Calculated properties

cadmium zinc telluride CdZnTe2 [R3m, no. 160] by evGW0@PBEsol => calculated minimum direct band gap 1.658 eV
BAsO4 [F-43m] by r2SCAN (remark: doubtful: two programs disagree under PBEsol) => calculated minimum direct band gap 4.727 eV